Calculated properties

crystal	space group	system	expt.	theory	remark	result
orthorhombic Ca2Pd2Cu	Fdd2	(100) surface, 4.8 Å thick layer	-	r2SCAN	-	mean distance to the closest neighbouring atom 2.655 Å; separation of the film's two opposite outermost atomic planes 4.002 Å; minimum nearest-neighbour distance 2.444 Å
Ta2PdS6	C2/m	C substituting for S (site 3 of 3), 1 in 18	-	r²SCAN-L	doubtful: it includes the strain energy of another functional's geometry	substitution energy E_sub 3.89 eV
tetragonal YSc2Pt9	P4/mmm	neutral vacant platinum site (site 4 of 4), 24-atom supercell, referenced to the pure elements	-	TM	doubtful: it includes the strain energy of another functional's geometry	E_form 2.04 eV
hexagonal Ca3IrAl3Si2	P-62m	(10-10) surface, 11.8 Å thick layer	-	HSE06	-	calculated electronic band gap 0.00 eV
trigonal Ga5AlAs3Sb3	P3m1	neutral aluminum-on-antimony antisite defect (next to 1 Al and 3 Ga), 48-atom supercell, referenced to the pure elements	-	PET-OMAD-S (machine-learned potential)	-	E_form 1.69 eV
orthorhombic B5N4As	Imm2	germanium substitutional on boron (next to 3 N), 1 out of 25	-	PBEsol	-	lattice parameter a 2.734 Å; cell length b 14.14 Å; cell parameter along the c axis 3.816 Å; average of the 3 shortest interatomic distances from the doping site 1.836 Å; relative change in mean atomic volume 3.085 %
orthorhombic YFBr2	Immm	2D sheet, 4 monolayers	-	rVV10	-	electron affinity χ 4.06 eV
tetragonal HfSiO4	I4_1/amd	gold substitutional on hafnium, 1 out of 8	-	LDA	-	M_tot per cell 0.997 μ_B; largest on-site spin moment 0.320 μ_B
rhombohedral BaCu4As2	R-3m	silicon substitutional on arsenic, 1 out of 8	-	rev-vdW-DF2	-	DOS near EF (about ±0.4 eV) 0.306 states/eV per atom
trigonal Zr3RhNiAuZn3	P3	neutral gold-on-zirconium antisite defect, 27-atom supercell, referenced to the pure elements	-	r2SCAN	-	E_form 1.65 eV
tetragonal MgTiZn	P4/nmm	(001) surface, 10.3 Å thick layer	-	r2SCAN	-	DOS near EF (about ±0.2 eV) 0.456 states/eV per atom
cubic CaF2	-	-	band gap 11.92 eV	r²SCAN0	-	calculated largest spacing between adjacent energy levels near the Fermi level 10.65 eV; calculated electronic gap between occupied and empty levels 10.65 eV
eta-Ti3N2	-	(11-20) surface, 8.9 Å thick layer	-	PET-MAD-S 1.6 (machine-learned potential)	-	specific surface energy 2.90 J/m²
fergusonite YNbO4	-	lanthanum substitutional on yttrium, 1 out of 8	-	vdW-DF3-opt2	-	substitution energy E_sub 0.47 eV
trigonal CoPdSb2	P-3m1	-	-	optB86b-vdW	-	DOS near EF (about ±0.4 eV) 0.630 states/eV per atom
rhombohedral In2Ga2N3As	R3m	magnesium substitutional on indium (4-fold site), 1 out of 8	-	HSE06	doubtful: it includes the strain energy of another functional's geometry	substitution energy E_sub -1.67 eV